First-principles data

formula; space group; case; theory; remark; result
cubic Ba2ZrPdO6; #225; Ta at the Zr position (Ta(Zr)), substitution level 1/4; PBEsol; doubtful; "total spin magnetic moment of the cell 0.106 μ_B; maximum site-projected spin moment 0.022 μ_B"
tetragonal MgAg2TiS4; #82; As at the S position (As(S)), substitution level 1/16; LDA; -; "total spin magnetic moment of the cell 0.931 μ_B; maximum site-projected spin moment 0.189 μ_B"
triclinic BiTaO4; #2; Hf at the Bi position (Hf(Bi)) (site 2 of 2), substitution level 1/4; PBEsol; doubtful: the cell isn't fully relaxed; "total spin magnetic moment of the cell 0.130 μ_B; maximum site-projected spin moment 0.017 μ_B"
orthorhombic CuSiO3; #51; Li at the Si position (Li(Si)), dopant: Li, 25%; rVV10; not the ground state; "total spin magnetic moment of the cell 3.064 μ_B; maximum site-projected spin moment 0.471 μ_B"
tetragonal PbTiO3; -; Ir at the Pb position (Ir(Pb)), substitution level 1/8; r2SCAN+rVV10; -; total spin magnetic moment of the cell 1 μ_B
Ge2N2O; Cmc21; Re substituting for Ge, 25% Re; MS1; -; "total spin magnetic moment of the cell 1 μ_B; maximum site-projected spin moment 0.746 μ_B"
HfTi2SiO8; P2; F substituting for O (next to 1 Si), 1 in 16; r2SCAN; -; "total spin magnetic moment of the cell 1 μ_B; maximum site-projected spin moment 0.549 μ_B"
Na6P2SbSe7; Cm; middle pair; SOGGA11; doubtful: the moment doesn't fit the electron count, so bands are partly filled on this k-mesh; "total spin magnetic moment of the cell 1.069 μ_B; maximum site-projected spin moment 0.102 μ_B"
orthorhombic Ga2SiO5; #63; Ni at the Ga position (Ni(Ga)), dopant: Ni, 25%; PBEsol+U; -; "total spin magnetic moment of the cell 1 μ_B; maximum site-projected spin moment 1.139 μ_B"
tetragonal Cs2MnF2Cl4; #139; neutral interstitial H (H(i)), cell size N_atoms = 36; r2SCAN; -; "total spin magnetic moment of the cell 13 μ_B; maximum site-projected spin moment 2.759 μ_B"
fergusonite LaNbO4; C2/c; Cd substituting for La, 1 in 4; PBEsol; doubtful: the moment doesn't fit the electron count, so bands are partly filled on this k-mesh; "total spin magnetic moment of the cell 0.790 μ_B; maximum site-projected spin moment 0.081 μ_B"
trigonal MgCdSSe; #156; Sb at the S position (Sb(S)) (next to 3 Cd and 1 Mg), substitution level 1/8; PBEsol; doubtful: the moment doesn't fit the electron count, so bands are partly filled on this k-mesh; "total spin magnetic moment of the cell 0.556 μ_B; maximum site-projected spin moment 0.167 μ_B"